Q: What does DFT-r2SCAN give for PtPd3Ti4 (Pmmm, no. 47)?
A: The magnetisation is 0.26 T and the spin polarisation at Fermi level is 21 %.

Q: What does DFT-r2SCAN give for Au7Mn (I4/mmm, no. 139)?
A: The states at the Fermi level is 0.28 per eV per atom.

Q: What does r2SCAN+U give for ganomalite (MnPb9Ca5Si9O33)?
A: The other spins edge below the valence band top is 0.84 eV and the other spins edge above the conduction band bottom is 0.01 eV.

Experimentally, TiK2Si6O15 (davanite, P-1) has a refractive index of 1.684 (at 589 nm, middle principal value).
Q: What does r2SCAN shifted to the HSE06 gap give for TiK2Si6O15 (Cc, no. 9)?
A: The refractive index at long wavelengths is 1.59, the electronic permittivity is 2.54, the refractive index at 589 nm is 1.61, the birefringence at long wavelengths is 0.015, the birefringence at 589 nm is 0.016 and the Abbe number is 49.